Crystal  Case  Functional  dNN(Ru–As) at q = +1 [Å]  off-center displacement of Ru (charge state +1) [Å]  dNN(Ru–As) at q = 0 [Å]  off-center displacement of Ru (charge state 0) [Å]  dNN(Ru–As) at q = -1 [Å]  off-center displacement of Ru (charge state -1) [Å]
zinc blende GaAs  Ru at the Ga position  DD-RSH-CAM  2.36  0.09  2.37  0.06  2.34  0.27